Simulation summary

HSE06 predicts that V_O defect in the interface region of a-Al2O3 on a-SiO2 (site in the amorphous SiO2 film, 1.7 Å off interface 1, CN = 2 (Si)) (remark: one site in one model; a metastable level; not converged with the cell's size; this method missed its lab check; includes rebonding) has a vertical CTL (+1 → +2) referenced to the VBM of a-Al2O3 of 0.66 eV, an ionic relaxation energy in charge state +2 after a vertical transition from charge state +1 of 2.43 eV and a ΔQ (+2/+1) of 9.5 amu^½ Å.